Simulation summary

KScO2 (space group R-3m); PBEsol; net magnetic moment 0.00 μB/atom
Ti₁₁IrO₂₄ (space group P2); r2SCAN+U; net magnetic moment 0.00 μB/atom
K2ZrO3 (space group C2/m); r²SCAN; net magnetic moment 0.00 μB/atom
Nb₂Co₂Sn (space group P4/mbm); r²SCAN; net magnetic moment 0.00 μB/atom
Sc3AsTe (space group P4/nmm); r²SCAN (remark: the magnetic order is undecided); net magnetic moment 0.07 μB/atom
In₅Te₄Se₄ (space group P2/m); r2SCAN+rVV10; net magnetic moment 0.00 μB/atom
Ca₂Ag₅Bi₅Ge₅(OH)Se₁₆F (space group P2₁/m); r2SCAN+rVV10; net magnetic moment 0.00 μB/atom
Sr₄ThO₄N (space group I4/mmm); r2SCAN+rVV10; net magnetic moment 0.00 μB/atom
Ca₃Cd₂As₂S₂ (space group R3̄m); r2SCAN+rVV10; net magnetic moment 0.00 μB/atom
Cu₃CdPd₁₂S₇ (space group R3m); r²SCAN; net magnetic moment 0.00 μB/atom
Na4W5S20 (space group P1); r²SCAN; net magnetic moment 0.00 μB/atom
K₃GaSiO₅ (space group Pna2₁); r²SCAN; net magnetic moment 0.00 μB/atom
Gd₈Lu₄Al₁₇Si₃O₄₅N₃ (space group P1); r²SCAN (remark: the magnetic order is undecided); net magnetic moment 0.00 μB/atom
TiMo3Co3NiSi4 (space group Pm); r²SCAN (remark: the magnetic order is undecided); net magnetic moment 0.03 μB/atom
ScSbO₄ (space group P4̄2₁m); r2SCAN+rVV10; net magnetic moment 0.00 μB/atom
Ce₃N₄ (space group I4̄3d); HSE06; net magnetic moment 0.00 μB/atom
BaAl2ZrO6 (space group P-1); r²SCAN; net magnetic moment 0.00 μB/atom
ordered Cu₂Se₀.₃₇₅S₀.₆₂₅ (space group Pm); r²SCAN; net magnetic moment 0.00 μB/atom
TiNb₂S₆ (space group P3̄m1); vdW-DF3-opt2; net magnetic moment 0.00 μB/atom
NbKrF₇ (space group P2₁/c); r2SCAN+rVV10; net magnetic moment 0.00 μB/atom
MgPH (space group C2); HSE06; net magnetic moment 0.00 μB/atom
Ta2Ga5Al (space group P-4m2); r2SCAN+rVV10; net magnetic moment 0.00 μB/atom
Ga₄O₅ (space group C2/c); HSE06; net magnetic moment 0.00 μB/atom
Sr₃AlP₃ (space group P6₃/m); r²SCAN; net magnetic moment 0.00 μB/atom
Cs₄ZrTiAs₄ (space group I222); r²SCAN; net magnetic moment 0.00 μB/atom
BaRu₂Ga₉ (space group P6/mmm); r²SCAN; net magnetic moment 0.00 μB/atom
ZrS (space group P4/nmm); r²SCAN; net magnetic moment 0.00 μB/atom
Y₁₂Hf₁₅N₂₈ (space group R3̄m); r²SCAN; net magnetic moment 0.00 μB/atom
GaSi₄Te (space group R3m); r2SCAN+D4; net magnetic moment 0.00 μB/atom
Ba₂Bi₂O₅ (space group P3₁21); r2SCAN+U; net magnetic moment 0.00 μB/atom
NiCo₃Sn₆Te₆ (space group P1); r²SCAN (remark: the magnetic order is undecided); net magnetic moment 0.03 μB/atom
TaNi₅Pb₂ (space group I4/mmm); r²SCAN; net magnetic moment 0.00 μB/atom